{"compound": "amorphous form of InGaZnO₄", "system": "O atom (bonded to 1 In, 1 Ga and 2 Zn; 3.27 Å from the defect) at interstitial H (charge -1; as a hydroxyl; nearest metals Zn at 2.2 Å, Zn at 2.4 Å, In at 2.8 Å, Ga at 2.9 Å and Zn at 3.1 Å)", "method": "r²SCAN", "remark": "not checked against measurements; a learned potential made the glass; metals trap two of the electrons, and in HSE06 such forms are almost never as stable as charge +1; includes a lasting rearrangement of the glass; without the cell's charged background, about 0.2 eV higher per unit of positive charge; with the core hole its sign may differ", "O 1s binding energy shift without final-state effects, relative to the O average in the defect-free film [eV]": 0.10, "O 1s binding energy shift in the initial-state approximation, relative to the same atom without the defect [eV]": -0.16}
{"compound": "Rh(CH₂CHCH₂)(CH₂CHCH) adsorbed on the Rh(211) surface", "method": "rev-vdW-DF2", "shortest bond from adsorbate Rh to surface Rh [Å]": 2.63, "shortest C–Rh bond length between adsorbate and surface [Å]": 2.08, "shortest H–Rh bond length between adsorbate and surface [Å]": 1.96, "largest Rh-C bond length inside the adsorbate [Å]": 2.24, "max. C-C bond length (adsorbate) [Å]": 1.47, "length of the C–H bond in the adsorbed state [Å]": 1.14}
{"compound": "clean (110) surface of RuAl", "system": "F atom (bonded to Al and Ru of the surface) of reacted CF (split into C (on Al and Ru) and F (on Al and Ru)), at a coverage of 1.00/nm²", "method": "r2SCAN+rVV10", "remark": "other products may be lower", "d(F–Al_surf) [Å]": 1.76, "d(F–Ru_surf) [Å]": 2.43, "height h above the top non-H atom of the adsorbate-free slab [Å]": 1.5}
{"compound": "Si", "system": "Feᵢ-Zn_Si associate, charge -1, spin 3/2, about C3v symmetry, nucleus: Si with 4 Si at 2.34 to 2.39 Å and 1 Fe at 2.46 Å, 2.46 Å from the atom with the most spin, mean of 3 alike", "method": "HSE", "integrated spin magnetization in the atom's Voronoi volume [electrons]": 0.026, "s-projected spin magnetization within the atom's PAW sphere [electrons]": 0.001, "p-orbital spin population in the atom's PAW sphere [electrons]": 0.015, "N_d↑ − N_d↓ in the atom's PAW sphere [electrons]": -0.003}